Computed values

* Au2S (gold(I) sulfide) [Pn-3m], under an applied pressure of 2 GPa: M05-2X calculated smallest direct gap 5.226 eV
* α-arsenic telluride [C2/m], uniaxial strain ∥ [001]: -1.5%: HSE06+D3(BJ) calculated smallest direct gap 0.771 eV, energy relative to the unstrained cell 0.940 meV/atom, uniaxial stress, positive in tension -0.722 GPa; vs experiment: unstrained As2Te3 (monoclinic, C2/m): band gap = 1.0 eV (0 K)